First-principles data

Task: estimate the transition-state theory on r2SCAN+rVV10 (no better than guessing on published processes) result for the initial uptake of bis(cyclopentadienyl)dimethylhafnium after the inhibitor aniline (100 Pa; a layer with a one-molecule gap in each cell wherever it stays) on clean W(110) vs. amorphous SiO$_{2}$ with 4.1 OH/nm² (precursor at 10 Pa) (remark: this method missed its lab check on sticking probabilities; first steps on ideal surfaces, not a film's selectivity; one patch of a glass that a learned potential made; the limits are for a further step that takes 1 s or no time; the slab has a lower form; this approach missed its lab check on selectivity; uptake on W(110) is rough).
Answer: lower limit of log_10[R$_{uptake}$(W(110))/R$_{uptake}$(SiO$_{2}$)] at 250 °C -6.3, lower limit of log_10[R$_{uptake}$(W(110))/R$_{uptake}$(SiO$_{2}$)] at 350 °C -8.2, maximum log10 ratio of uptake rates, W(110) over SiO$_{2}$, at 250 °C (upper bound) 0.0 and maximum log10 ratio of uptake rates, W(110) over SiO$_{2}$, at 350 °C (upper bound) 0.3